Calculations on the Ga(OH)2(H2O)-OSn(OH)3 + H3PO4 reaction in water (Ga-O cleavage, cluster model of In, Ga, Zn or Sn oxide, e.g. IGZO, ITO) (3 additional explicit water molecules, 1 M etchant, pathway in which the metal first binds the incoming group) with r2SCAN-D4/SMD//B3LYP-D4 (remark: this method missed its lab check; includes the metal's uptake of water; the metal may hold too few waters; forms with a further bridge, which can be much lower, were left out) yield a Gibbs energy of the reactant complex relative to the separated reactants (25 °C) of -99.2 kJ/mol and a Gibbs energy of the product complex relative to the separated reactants (25 °C) of -98.8 kJ/mol.